First-principles data

Formula	System	Functional	Remark	Result
solid Ti(C5H5)2(CH3Se)2 (CH3Se has SMILES C[Se-])	molecular P41212 phase with a 4-formula-unit primitive cell	r²SCAN-D4//rev-vdW-DF2	the same calculation in rev-vdW-DF2 missed its lab check on differences between like compounds; melting and decomposition are ignored; this method overstates metal-organics' vapor pressures, on average over tenfold	log10 vapour pressure (Pa) at 25 °C -3.0; log10 vapour pressure (Pa) at 150 °C 2.5; log10 vapour pressure (Pa) at 200 °C 3.9; log10 vapour pressure (Pa) at 250 °C 4.9; T_sub at a vapor pressure of 1 Torr 411 K
complexation equilibrium [Sr(H2O)9]²⁺ + SO4²⁻ ⇌ [Sr(SO4)(H2O)7] + 2 H2O in water	ligand, in any protonation state: sulfate	r²SCAN-D4/SMD//B3LYP-D4 with no outer waters	the same calculation in ωB97M-V/SMD missed its lab check; the method's mean absolute error on like measurements is 8.8 log units	decadic logarithm of the complexation constant at 25 °C 7.3
borophosphosilicate glass with three B and two P to 14 Si (modelled as Si28B6P4O75)	one Ar atom, at one cell's bottleneck, in a ring of 5 Si, 1 B, 1 P and 7 O atoms, centred 2.04 Å from the nearest atom of the undisturbed glass, closest contact Ar to O 2.60 Å	r²SCAN+rVV10	the glass is a bond-switching model	hop distance over the barrier 4.9 Å; largest net atomic displacement in the glass network on barrier crossing 0.5 Å; migration energy Em for that individual jump from its shallower side, computed with coarser settings 0.57 eV; single-hop migration barrier from the deeper site (coarser settings) 1.16 eV
methyl-terminated amorphous SiO2 with residual OH (2.8 Si-CH3 and 1.4 OH per nm²), a model of SiOCH	reaction Ru(tmm)(CO)3 → Ru(tmm)(CO)2* + CO (Ru(tmm)(CO)3 = tricarbonyl(trimethylenemethane)ruthenium) at a full inhibitor layer of HCOOH (bound by HCOOH + OH* → CHO2* + H2O; 1.4 per nm²), less one molecule per cell,, slab cell with a surface area of 1.45 nm²	HSE06-D3(BJ)//r²SCAN+rVV10	not checked against measurements; one patch of a glass that a learned potential made; the slab may have a lower form	ΔEr for forming the adsorbed products from the non-interacting reactants 0.83 eV; energy of the separated products relative to the separated reactants 1.10 eV
the gas-phase dissociative electron attachment e⁻ + GeH3(NiPr2) → GeH2(NiPr2)⁻ + H	-	r²SCAN-D4//ωB97X-D3(BJ)	not checked against measurements	thermodynamic energy threshold E_thr at 0 K 1.75 eV
Al0.67Sc0.33N in the zinc blende structure with magnesium occupying 18.8% of the cation sites and compensating vacancies at 6.25% of the nitrogen sites	no applied stress, one SQS realization with cell contents Al23Sc16Mg9N45	r²SCAN+rVV10	not checked against measurements	a 4.626 Å
Ge(SiH3)(OH)2-SiH3 + H2O2 reaction in water (Ge–Si bond oxidation, cluster model of SiGe)	with 6 extra water molecules treated explicitly, 1 mol L⁻¹ etchant, oxidation via a multistep mechanism	PBE0-D3(BJ)/SMD//B3LYP-D4	this method missed its lab check; the change with temperature is unreliable; ωB97M-V's barriers for Ge and SiGe are far above those from measured etch rates	log10 of the Eyring rate constant per bond (s⁻¹) at 80 °C and 1 M etchant 0.0
amorphous Si3N4 with 4.3 NH2 and 4.3 NH per nm²	etch step (*N)3Si(NH2) + HF(g) + HF(g) → (*N)2SiF(NH2) + *NH + HF(g) (HF breaking the Si-N back bond, with a second HF as the proton's relay), Si site, starting Si-N bonds (Å): 1.73, 1.73, 1.79, 1.79, cell 1.16 nm²	transition-state theory on HSE06-D3(BJ)//r²SCAN+rVV10	r2SCAN+rVV10 missed its lab check on barriers; a higher saddle may lie on the way; its edge-sharing tetrahedra may be unusually reactive; one patch of a glass that a learned potential made; one site of one small amorphous model; the saddle may be that of another motion; the surface is metastable, as it has a lower form	log10 of the unimolecular rate constant in s⁻¹ at 25 °C, adsorbed state to transition state -0.9; log10 of the unimolecular rate constant in s⁻¹ at 250 °C, adsorbed state to transition state 4.9; log10 of the unimolecular rate constant in s⁻¹ at 600 °C, adsorbed state to transition state 8.0